Calculated properties

According to HSE06+D3, B1 NaF has a TO phonon at Γ of 274 cm⁻¹. As measured, NaF (Fm-3m) has a zone-centre TO phonon of 246 cm⁻¹ (far-infrared spectroscopy).